Q: What does r²SCAN+rVV10 give for the reaction H2O(g) → O(surface) + H2(g) on H-capped Ge(111) (H:Ge = 1:1 in the top layer) carrying 1.6 adsorbed O per nm² (1.25 nm² cell) (remark: this method missed its lab check on metals)?
A: The avg. reaction energy, zero to current coverage is -0.07 eV.

Task: estimate the rev-vdW-DF2//r²SCAN+rVV10 result for the reaction H(surface) + HBr(g) → Br(surface) + H2(g) on 4H-SiC(0001), with one H on each top Si atom, after replacing 9.2 H per nm² by Br (0.98 nm² cell) (remark: r2SCAN+rVV10 missed its lab check on metals; a rebuilt layer, which a real surface needn't reach; on the hexagonally stacked one of this polytype's two terraces).
Answer: avg. reaction energy, zero to current coverage -0.31 eV and avg. reaction energy, initial coverage 6.1 nm⁻², final coverage as stated 0.49 eV